orthorhombic Sb2Te3 [Pmma] was studied in r2SCAN+rVV10, where its formation energy per atom equals -0.10 eV atom⁻¹. In experiments on Sb2Te3 (R-3m), the formation enthalpy is -56.49 kJ/mol (273 K, metal solution calorimetry).
Within DFT (r2SCAN), Rb3MnRh2Sn4O14 [P-1] is found to have a formation energy per atom of -1.70 eV atom⁻¹.